the gas-phase reaction TaCl4(hfac) → TaCl4 + hfac (hfac: hexafluoroacetylacetonato) was studied in ωB97M-V//PBE0-D3(BJ) (remark: not checked against measurements), where its bond-breaking enthalpy at 298 K equals 389.5 kJ/mol, its free energy change ΔG for the reaction at 298 K, 1 bar equals 321 kJ/mol, its free energy change ΔG for the reaction at 500 K, 1 bar equals 274 kJ/mol and its free energy change ΔG for the reaction at 700 K, 1 bar equals 227 kJ/mol.